amorphous SiO2 with 4.1 Si-CH3 per nm², etch step (*O)3Si(CH3) + HF(g) + HF(g) → (*O)2SiF(CH3) + *OH + HF(g) (HF breaking the Si-O back bond, with a second HF as the proton's relay), at the Si that starts bonded to O at 1.61, O at 1.64, O at 1.66 and C at 1.84 Å, whose 1.66 Å bond breaks, 1.45 nm² cell by HSE06-D3(BJ)//r²SCAN+rVV10 (remark: r2SCAN+rVV10 missed its lab check on barriers; may include the release of crowding strain; one patch of a glass that a learned potential made; one site of one small amorphous model) -> activation energy from the adsorbed state 1.16 eV, ETS (relative to separated reactants) 0.29 eV, backward barrier from the surface-bound products 2.20 eV
otherwise hydrogen-terminated Si(001)-2×1 surface, reaction Si3H8(g) → Si3H7* + H* (dissociative adsorption) at the two atoms of one dimer (bare Si and bare Si), simulation cell of area 2.36 nm² by r²SCAN+rVV10 (remark: this method missed its lab check on barriers) -> activation energy from the adsorbed state 0.09 eV, energy of the transition state with respect to the infinitely separated reactants -0.53 eV, ΔE‡_rev 2.13 eV, overall activation energy (maximum energy increase from any state to any later state) 0.09 eV